Crystal	Symmetry	Case	Method	Remark	Result
Cu2CdSnSeTe3	#8	[010] axis strained uniaxially by -1.5%	MACE-MPA-0 (machine-learned potential)	-	lowest zone-center optical phonon frequency (negative if imaginary) 43.69 cm^-1
Cd4SSeTe2	R3m	-1% biaxial strain in the (0001) plane	PET-MAD-S 1.6 (machine-learned potential)	-	lowest zone-center optical phonon frequency (negative if imaginary) 25.32 cm^-1
Hf2PtSe6	#164	with the lattice vectors of Hf2PtS6	r2SCAN+D3(BJ)	-	lowest zone-center optical phonon frequency (negative if imaginary) 31.64 cm^-1
Mg5ZnS2Te4	#156	-	PET-MAD-S 1.6 (machine-learned potential)	-	lowest zone-center optical phonon frequency (negative if imaginary) 22.91 cm^-1
ordered Mg0.5Zn0.5S	#122	external pressure of 1 GPa	PBEsol	-	lowest zone-center optical phonon frequency (negative if imaginary) 95.30 cm^-1; ⟨ε_∞⟩ 5.014; long-wavelength index of refraction (isotropic average) 2.239; n_e − n_o 0.017
Ga4BAs4Sb	R3m	-	SevenNet-0 (machine-learned potential)	-	lowest zone-center optical phonon frequency (negative if imaginary) 30.40 cm^-1
Ni2AlSi2	#164	-	HISS	-	lowest zone-center optical phonon frequency (negative if imaginary) 107.2 cm^-1
Pb5SnS4Se2	#164	-	PET-OMAD-S (machine-learned potential)	-	lowest zone-center optical phonon frequency (negative if imaginary) 24.55 cm^-1
Cu2AlBSe4	#82	[001] axis strained uniaxially by +3%	HSEsol	-	lowest zone-center optical phonon frequency (negative if imaginary) 72.18 cm^-1
Mg3HgS4	Cmmm	-	HSE06	doubtful: two programs disagree under PBEsol	lowest zone-center optical phonon frequency (negative if imaginary) 62.12 cm^-1
LiCo2Si	#225	with the lattice vectors of MnCo2Si	r2SCAN	-	lowest zone-center optical phonon frequency (negative if imaginary) 229.6 cm^-1
HfZrGe2O8	#8	external pressure of 20 GPa	PBEsol	-	lowest zone-center optical phonon frequency (negative if imaginary) 78.71 cm^-1; ⟨ε_∞⟩ 4.158; long-wavelength index of refraction (isotropic average) 2.039
Ba2SrAs2	#164	+1.5% equibiaxial strain in (0001)	LDA	-	lowest zone-center optical phonon frequency (negative if imaginary) 71.62 cm^-1
MgBiS2I	#12	-	PET-OMat-S (machine-learned potential)	-	lowest zone-center optical phonon frequency (negative if imaginary) 26.08 cm^-1
Nb5Pt	Cmmm	-	MACE-MPA-0 (machine-learned potential)	-	lowest zone-center optical phonon frequency (negative if imaginary) 81.01 cm^-1
Ni2CuSi	#139	-	PBEsol	-	lowest zone-center optical phonon frequency (negative if imaginary) 165.8 cm^-1